With r2SCAN meta-GGA, we obtain for a-Si₀.₉Y₀.₁O₁.₉₅/4H-SiC (remark: a learned potential made the glass) a density of the insulating layer of 2.461 g/cm3 and an ε_inf (insulator) of 2.251.
Calculations on the Co2Si-type Ni₂Ge(001)/trigonal GeO₂(101̄0) interface with r²SCAN+rVV10 with HSE06 band edges (remark: this method failed a lab check: a barrier's change between two metals on one substrate) yield an electron Schottky barrier of 1.95 eV and a hole Schottky barrier of 3.48 eV.
With r2SCAN meta-GGA, we obtain for a-Lu₀.₈Al₀.₂O₁.₅/GaN (remark: a learned potential made the glass) a density of the insulating layer of 8.265 g/cm3 and an ε_inf (insulator) of 3.493.
Calculations on the matlockite-type BaHBr(001)/chalcopyrite AgGaTe₂(110) interface with r²SCAN+rVV10 with HSE06 band edges yield a valence band lineup (BaHBr measured from AgGaTe₂) of -1.30 eV and a conduction band lineup (BaHBr measured from AgGaTe₂) of 1.72 eV.
Calculations on N-terminated TaN(101̄2) (tungsten carbide structure) with an Al(001) overlayer with r²SCAN+rVV10 (remark: this method failed its lab check) yield an ideal work of separation (W_sep) of 2.74 J/m^2, a Wad (capped at 2γ_metal) of 2.39 J/m^2 and a Young's contact angle of 0 deg.
Calculations on the tetragonal CdZnTe₂(112) [zincblende (110)]/trigonal ZrS₂(0001) interface with r²SCAN+rVV10 with HSE06 band edges yield a valence band lineup (CdZnTe₂ measured from ZrS₂) of 1.34 eV and a conduction band lineup (CdZnTe₂ measured from ZrS₂) of 1.20 eV.
With HSE06+SOC, we obtain for In0.625Ga0.375As0.9375Sb0.0625/AlP0.375Sb0.625 on InP(110) a conduction band lineup (AlP₀.₃₇₅Sb₀.₆₂₅ measured from In₀.₆₂₅Ga₀.₃₇₅As₀.₉₃₇₅Sb₀.₀₆₂₅) of 0.750 eV, a valence band lineup (In₀.₆₂₅Ga₀.₃₇₅As₀.₉₃₇₅Sb₀.₀₆₂₅ measured from AlP₀.₃₇₅Sb₀.₆₂₅) of 0.162 eV, a calculated band gap of In₀.₆₂₅Ga₀.₃₇₅As₀.₉₃₇₅Sb₀.₀₆₂₅ of 0.463 eV and a calculated band gap of AlP₀.₃₇₅Sb₀.₆₂₅ of 1.375 eV.
With r²SCAN+rVV10 with HSE06 band edges, we obtain for SrMoO₄(112) (scheelite structure) with a Pt(111) overlayer an electron Schottky barrier of 2.14 eV.
Calculations on a cubic LaRu₂(110)/rhombohedral BiFeO₃(112̄0) junction with r²SCAN+rVV10 (remark: this method failed a lab check: work of separation) yield a separation work of 3.23 J/m^2.
Calculations on the cubic V₃Sb(100)/cubic PbS(100) interface with r²SCAN+rVV10 with HSE06 band edges (remark: this method failed a lab check: a barrier's change between two metals on one substrate) yield a hole Schottky barrier of 0.34 eV.
Calculations on Pt in place of Ni at the interface of NiSi(101) on Si(111) (1.95×10¹⁴ per cm²) with HSE06 hybrid DFT (remark: an idealized interface; the same calculation in r2SCAN failed its lab check) yield an n-type Schottky barrier ΦBn of 0.48 eV and a hole barrier height of 0.68 eV.
Calculations on the hexagonal SrAg₅(101̄0)/orthorhombic GeS(100) interface with r²SCAN+rVV10 with HSE06 band edges (remark: this method failed a lab check: a barrier's change between two metals on one substrate) yield an electron Schottky barrier of 0.52 eV and a hole Schottky barrier of 1.17 eV.